the first transition state in the aqueous oxidation of the Si-H bond of Si(SiH3)(SnH3)(OH)-H (a cluster model of SiGeSn) by HO2⁻ (3 further explicit waters, etchant at 1 mol/L, multistep oxidation; at this point: Si-O forms) was studied in ωB97M-V/SMD//B3LYP-D4, where its WBI(Si–H_leaving) equals 0.85, its intrinsic atomic orbital partial charge on the central silicon atom equals 0.65 e, its charge of the departing H atom in the intrinsic atomic orbital basis equals -0.21 e and its Wiberg index of the developing Si···O bond equals 0.16.
the second transition state in the aqueous oxidation of the Si-H bond of SiH(SiH3)2-H (a cluster model of silicon) by ClO⁻ (3 further explicit waters, etchant at 1 mol/L, multistep oxidation; at this point: H-O forms, Si-H breaks and O-Cl breaks) was studied in ωB97M-V/SMD//B3LYP-D4, where its WBI(Si–H_leaving) equals 0.64, its intrinsic atomic orbital partial charge on the central silicon atom equals 0.51 e and its charge of the departing H atom in the intrinsic atomic orbital basis equals -0.11 e.